Calculated properties

ordered Ba₀.₇₅Sr₀.₂₅O in #65, Srᵢ by r²SCAN with HSE06 band edges (remark: further charges may be stable) -> (+2/+1) thermodynamic transition level above the valence band edge 3.39 eV
stannite-type InZn₂CuSe₄, v_Se by DD-RSH-CAM -> (+2/0) thermodynamic transition level above the valence band edge 0.84 eV, (+2/0) thermodynamic transition level below the conduction band edge 1.16 eV
PtS2 in R-3m, F on S's site by DD-RSH-CAM -> (+1/0) thermodynamic transition level above the valence band edge 1.08 eV, (+1/0) thermodynamic transition level below the conduction band edge 1.06 eV
tetragonal dysprosium orthoniobate, Nbᵢ by r²SCAN with HSE06 band edges (remark: 4f levels left out) -> (+1/0) thermodynamic transition level above the valence band edge 4.36 eV, (+1/0) thermodynamic transition level below the conduction band edge 1.09 eV, (0/-1) thermodynamic transition level above the valence band edge 4.64 eV, (0/-1) thermodynamic transition level below the conduction band edge 0.81 eV
CsCdP3O9 in Pnma, O vacancy, site 4c at 0.36 0.25 0.57 by DD-RSH-CAM (remark: further charges may be stable) -> (+2/0) thermodynamic transition level above the valence band edge 4.33 eV, (+2/0) thermodynamic transition level below the conduction band edge 5.22 eV
Ca2MgWO6 in P21/c, W vacancy by r²SCAN with HSE06 band edges -> (+4/+3) thermodynamic transition level above the valence band edge 0.80 eV
Te₂SeO₇ in #31, Cuᵢ by r²SCAN+rVV10 with HSE06 band edges (remark: further charges may be stable) -> (+3/+2) thermodynamic transition level above the valence band edge 0.02 eV, (+3/+2) thermodynamic transition level below the conduction band edge 4.53 eV
Mg3BiN in Pm-3m, N vacancy by DD-RSH-CAM (remark: further charges may be stable) -> (+2/+1) thermodynamic transition level above the valence band edge 0.04 eV, (+2/+1) thermodynamic transition level below the conduction band edge 1.08 eV, (+1/0) thermodynamic transition level above the valence band edge 1.12 eV, (+1/0) thermodynamic transition level below the conduction band edge 0.00 eV